Computed values

Task: estimate the CHGNet 0.3.0 (machine-learned potential) result for Ca1 Mn1 Sb2 (P4/nmm) (remark: not the ground state).
Answer: volume 25.5 A^3/atom

Q: What does r²SCAN give for Ag6 Ni1 Zn1 (P4/mmm)?
A: The volume is 16.0 A^3/atom.

Task: estimate the PBEsol result for Fe1 Pd1 Te2 (P-3m1).
Answer: volume 18.8 A^3/atom

Task: estimate the r²SCAN result for Co1 Ni4 Pd1 (P4/mmm).
Answer: volume 11.4 A^3/atom

Q: What does PBEsol give for La4 Sn3 Y1 (I4/mcm)?
A: The volume is 30.0 A^3/atom.

Task: estimate the EAM (force field) result for Zr3Co2Cu (P4/mmm).
Answer: volume 16.1 A^3/atom

Q: What does PBEsol give for Au3 Ba1 Ga3 Sr2 Zn6 (Fmm2)?
A: The volume is 20.7 A^3/atom.

Task: estimate the PET-OMAD-S (machine-learned potential) result for Ba3 Pb1 Sn3 Zn2 (Cm).
Answer: volume 32.0 A^3/atom